First-principles data

1. MgGePAs (R3m): r²SCAN density 3.522 g/cm³, mean distance to the nearest neighbour 2.370 Å, lattice constant a 4.058 Å, lattice constant c 20.12 Å, mean distance from the Mg site to its 4 nearest neighbours 2.516 Å